Simulation summary

At the HSE level, Si on Zr's site next to interstitial H in monoclinic ZrO2 (P21/c) (charge 0, spin 1/2, about C1 symmetry, nucleus: O with 3 Zr at 2.10 to 2.20 Å, 2.63 Å from the atom with the most spin) (remark: this charge is never the stable one) shows an isotropic ¹⁷O hyperfine coupling a of -21.2 MHz, an axial ¹⁷O hyperfine coupling b (A∥ = a + 2b) of -4.21 MHz, a quadrupole coupling eQVzz/h of ¹⁷O of 0.92 MHz, a field-gradient asymmetry η of 0.69, a net spin on the atom (in its Voronoi cell) of 0.035 electrons and a net s spin on the atom (in its PAW sphere) of 0.002 electrons.
At the r2SCAN+rVV10 level, the band of the bend of CH bonded to two C, Ir and Pt (mixed with the C-C stretch of CH bonded to two C and Pt; C-C stretch of CH2 bonded to C and Ir; the highest in wavenumber of 4 such; one mode per cell) at the reacting site after the step Pt(MeCp)Me3 → C9H15Pt* + H* (Pt(MeCp)Me3 dissociates at a C-H bond of the ring's methyl) on Ir(111) with fcc-site O at one-quarter-monolayer coverage in a (2×2) arrangement (1.0 nm² cell) (remark: the product may have lower forms) shows a share of the named motion in the band of 35 %.
At the HSE level, a substitutional Se impurity at the O site (SeO) in hafnon (HfSiO$_4$) (with the pure elements as reservoirs) (remark: not checked against measurements) shows a formation energy with Fermi level in mid gap of 7.30 eV, a most stable charge with Fermi level in mid gap of 0.00 e, a formation energy with Fermi level at valence band top (charge +4) of -0.64 eV, a formation energy with Fermi level at valence band top (charge +2) of 3.16 eV, a formation energy with Fermi level at valence band top (charge +1) of 5.15 eV and a formation energy with Fermi level at valence band top (charge 0) of 7.30 eV.
According to r²SCAN, a substitutional Ga impurity at the Si site (GaSi) in β-Si$_3$N$_4$ (neutral, 1 unpaired electron) (remark: sensitive to a small gap between the defect's levels) has a stretching force constant between Ga and N (the 3 nearest N) of 13.7 eV/Å² and a stretching force constant between Ga and N (the 4th nearest N) of 9.9 eV/Å².
At the rev-vdW-DF2 level, NO adsorbed on Ru(0001) precovered with 1.3 cod per nm² (1.59 nm² cell, cod: 1,5-cyclooctadiene) shows a shortest bond from adsorbate N to surface Ru of 2.02 Å and a N-O bond length within the adsorbate of 1.24 Å.
At the detailed balance with unit sticking on optB88-vdW//rev-vdW-DF2 level, CH$_3$I* on Al-terminated D0₂₃ (tI16) ZrAl$_3$(110) (remark: the same calculation in rev-vdW-DF2 missed its lab check on binding energies) shows a log10 of the desorption rate constant in s⁻¹ (200 °C) of 9.7, a log10 of the desorption rate constant in s⁻¹ (300 °C) of 10.5 and a log10 of the desorption rate constant in s⁻¹ (400 °C) of 11.0.
According to CCSD(T)//ωB97X-D3(BJ), the gas-phase dissociation YCl2(OtBu) → YCl2 + OtBu (remark: not checked against measurements) has a bond dissociation energy at 0 K of 5.31 eV.
At the r2SCAN on r2SCAN+rVV10 geometries level, the reaction Si-H + H2S → Si-SH + H2 of one molecule with one Si-H bond in amorphous H$_{12}$Si$_{108}$ (a-Si:H, 10 at.% H) (at one 1.49 Å bond picked as typical, with the attacked Si bonded to 2 H and 2 Si, and the leaving H to 1 Si) (remark: not checked against measurements; a learned potential made the glass; some cells of the glass have a lower form) shows an energy of the molecule beside the bond before it reacts (relative to the free gas and the empty glass) of 0.54 eV.